Rb3Ac3NpSe8 (R-3m, No. 166) / r²SCAN+rVV10 shifted to the HSE06 gap / refractive index at long wavelengths 2.11 / electronic permittivity 4.45 / refractive index at 589 nm 2.22 / birefringence at long wavelengths 0.139 / birefringence at 589 nm 0.182 / onset of direct absorption at 1 per μm 2.69 eV
CuPtCl4 (C2/c, No. 15) / r²SCAN+rVV10 shifted to the HSE06 gap / refractive index at long wavelengths 2.32 / electronic permittivity 5.39 / refractive index at 589 nm 2.09 / birefringence at long wavelengths 0.154 / birefringence at 589 nm 0.486 / onset of direct absorption at 1 per μm 1.65 eV
Ag2Mn(BO3)2 (R-3, No. 148) / r²SCAN+U shifted to the HSE06 gap / refractive index at long wavelengths 2.27 / electronic permittivity 5.15 / refractive index at 589 nm 2.49 / birefringence at long wavelengths 0.150 / birefringence at 589 nm 0.184 / onset of direct absorption at 1 per μm 2.70 eV
NaMn2AsO6 (R3, No. 146) / r²SCAN+U shifted to the HSE06 gap / refractive index at long wavelengths 2.27 / electronic permittivity 5.16 / refractive index at 589 nm 2.66 / birefringence at long wavelengths 0.112 / birefringence at 589 nm 0.195 / onset of direct absorption at 1 per μm 2.29 eV
Ga5O7(OH) (P6_3mc, No. 186) / r²SCAN shifted to the HSE06 gap / refractive index at long wavelengths 1.86 / electronic permittivity 3.48 / refractive index at 589 nm 1.89 / birefringence at long wavelengths 0.033 / birefringence at 589 nm 0.035 / Abbe number 49
CsAcTiS4 (P2_1/m, No. 11) / r²SCAN+rVV10 shifted to the HSE06 gap / refractive index at long wavelengths 2.19 / electronic permittivity 4.81 / refractive index at 589 nm 2.31 / birefringence at long wavelengths 0.099 / birefringence at 589 nm 0.125 / Abbe number 13
RbAgZrBr6 (P-31c, No. 163) / r²SCAN+rVV10 shifted to the HSE06 gap / refractive index at long wavelengths 1.89 / electronic permittivity 3.56 / refractive index at 589 nm 1.96 / birefringence at long wavelengths 0.040 / birefringence at 589 nm 0.060 / Abbe number 14
GaSbTe3 (P2_1/m, No. 11) / r²SCAN+rVV10 shifted to the HSE06 gap / refractive index at long wavelengths 4.10 / electronic permittivity 16.8 / refractive index at 589 nm 5.29 / birefringence at long wavelengths 0.311 / birefringence at 589 nm 1.048 / onset of direct absorption at 1 per μm 0.72 eV
K2PbCl4 (Pbam, No. 55) / r²SCAN shifted to the HSE06 gap with spin–orbit coupling / refractive index at long wavelengths 1.78 / electronic permittivity 3.18 / refractive index at 589 nm 1.83 / birefringence at long wavelengths 0.034 / birefringence at 589 nm 0.039 / Abbe number 22
YFeO3 (R-3c, No. 167) / r²SCAN+U shifted to the HSE06 gap / refractive index at long wavelengths 2.18 / electronic permittivity 4.76 / refractive index at 589 nm 2.26 / birefringence at long wavelengths 0.094 / birefringence at 589 nm 0.099 / Abbe number 20; vs observed: YFeO3 (Pnma): size of the birefringence = 0.034 (single crystal, n_a - n_b, light along c, wavelengths 1100-1800 nm; later compensator data somewhat smaller, polarization rotation spectrum)
KNa2BiBr6 (R3, No. 146) / r²SCAN+rVV10 shifted to the HSE06 gap / refractive index at long wavelengths 1.90 / electronic permittivity 3.62 / refractive index at 589 nm 1.98 / birefringence at long wavelengths 0.004 / birefringence at 589 nm 0.006 / Abbe number 17
YbPuO4 (R-3m, No. 166) / r²SCAN shifted to the HSE06 gap / refractive index at long wavelengths 2.31 / electronic permittivity 5.34 / refractive index at 589 nm 2.41 / birefringence at long wavelengths 0.183 / birefringence at 589 nm 0.199 / Abbe number 18
CsAcZnO3 (P21/m) / r²SCAN shifted to the HSE06 gap / refractive index at long wavelengths 1.80 / electronic permittivity 3.25 / refractive index at 589 nm 1.84 / birefringence at long wavelengths 0.078 / birefringence at 589 nm 0.086 / Abbe number 30
C5H4ClNO3S (P2_1/c, No. 14) / r²SCAN+rVV10 shifted to the HSE06 gap / refractive index at long wavelengths 1.80 / electronic permittivity 3.22 / refractive index at 589 nm 1.83 / birefringence at long wavelengths 0.366 / birefringence at 589 nm 0.406 / Abbe number 28
NaH2PO2 (C2/m) / r²SCAN+rVV10 shifted to the HSE06 gap / refractive index at long wavelengths 1.48 / electronic permittivity 2.18 / refractive index at 589 nm 1.49 / birefringence at long wavelengths 0.053 / birefringence at 589 nm 0.054 / Abbe number 55
K3BiO3 (I-43m) / r²SCAN shifted to the HSE06 gap / refractive index at long wavelengths 1.79 / electronic permittivity 3.22 / refractive index at 589 nm 1.85 / Abbe number 18 / onset of direct absorption at 1 per μm 4.10 eV / theoretical onset above band gap 0.02 eV
C16H18O2 (C2/c) / r²SCAN+rVV10 shifted to the HSE06 gap / refractive index at long wavelengths 1.72 / electronic permittivity 2.96 / refractive index at 589 nm 1.76 / birefringence at long wavelengths 0.265 / birefringence at 589 nm 0.296 / Abbe number 25
BaMoO3 (C2221) / r²SCAN+U shifted to the HSE06 gap / refractive index at long wavelengths 2.52 / electronic permittivity 6.35 / refractive index at 589 nm 2.35 / birefringence at long wavelengths 0.295 / birefringence at 589 nm 0.509 / onset of direct absorption at 1 per μm 1.43 eV
C15H14O7 (P21) / r²SCAN+rVV10 shifted to the HSE06 gap / refractive index at long wavelengths 1.66 / electronic permittivity 2.74 / refractive index at 589 nm 1.68 / birefringence at long wavelengths 0.049 / birefringence at 589 nm 0.057 / Abbe number 33
Na2ZnGeS4 (I-4, No. 82) / r²SCAN shifted to the HSE06 gap / refractive index at long wavelengths 2.11 / electronic permittivity 4.46 / refractive index at 589 nm 2.20 / birefringence at long wavelengths 0.057 / birefringence at 589 nm 0.056 / Abbe number 18
Tl2CoCl2F2 (C2/m, No. 12) / r²SCAN+U+rVV10 shifted to the HSE06 gap / refractive index at long wavelengths 1.95 / electronic permittivity 3.79 / refractive index at 589 nm 2.00 / birefringence at long wavelengths 0.040 / birefringence at 589 nm 0.047 / Abbe number 27
Cu2HfTeSe2 (C2/m, No. 12) / r²SCAN shifted to the HSE06 gap / refractive index at long wavelengths 3.19 / electronic permittivity 10.2 / refractive index at 589 nm 3.58 / birefringence at long wavelengths 0.412 / birefringence at 589 nm 0.295 / onset of direct absorption at 1 per μm 1.11 eV
LiCu(SO4)(OH) (P2_1/m, No. 11) / r²SCAN shifted to the HSE06 gap / refractive index at long wavelengths 1.60 / electronic permittivity 2.56 / refractive index at 589 nm 1.62 / birefringence at long wavelengths 0.081 / birefringence at 589 nm 0.091 / Abbe number 51
Sr2BeZrS5 (Cmc21) / r²SCAN shifted to the HSE06 gap / refractive index at long wavelengths 2.42 / electronic permittivity 5.83 / refractive index at 589 nm 2.63 / birefringence at long wavelengths 0.132 / birefringence at 589 nm 0.205 / onset of direct absorption at 1 per μm 2.18 eV